{"compound": "orthorhombic CaCrO₃ (calcium chromium oxide)", "space_group": "#62", "system": "(110) face", "method": "band alignment (HSE06, as a correction to r2SCAN)", "HSE06 conduction band offset relative to InP [eV]": 0.02, "HSE06 VBO for holes coming from InP [eV]": 0.75, "HSE06 limiting barrier height from InP at the most stable surface [eV]": 0.02}